Simulation summary

[DFT-r2SCAN] amorphous InGaZnO4 of low density (5.53 g/cm³), Zn atom (bonded to 4 O; 2.50 Å from the defect) at interstitial H (charge -1; as a hydroxyl; nearest metals Zn at 2.5 Å, Zn at 2.5 Å, In at 2.6 Å, Ga at 2.7 Å and Ga at 2.9 Å) (remark: such values missed their lab check; a learned potential made the glass; metals trap two of the electrons, and in HSE06 such forms are almost never as stable as charge +1): quadrupole coupling C_Q of ⁶⁷Zn = -14.8 MHz, field-gradient asymmetry η = 0.43